Calculated properties

a-InGaZnO₄ obtained at a quenching rate of 270 K ps⁻¹, O atom (bonded to 2 In, 1 Ga and 1 Zn at 1.97 to 2.36 Å), defect-free, quenched sample 7 by LAK on r2SCAN geometries (remark: such values missed their lab check; a learned potential made the glass) => ¹⁷O C_Q -1.57 MHz